{"formula": "marcasite-type NiAs₂", "case": "(100) slab, 11.8 Å thick film", "xc": "PBEsol", "surface energy [J/m2]": 1.5}
{"formula": "VGeO₄", "sg": "#65", "case": "(010) slab, 9.7 Å thick film", "xc": "PBE", "surface energy [J/m2]": 0.4}
{"formula": "hexagonal WN", "sg": "#187", "case": "(112̄0) slab, 8.6 Å thick film", "xc": "SevenNet-0 (machine-learned potential)", "surface energy [J/m2]": 1.0}
{"formula": "NaMgF₃", "sg": "#62", "case": "(001) slab, 5.3 Å thick film", "xc": "PET-OMat-S (machine-learned potential)", "surface energy [J/m2]": 0.6}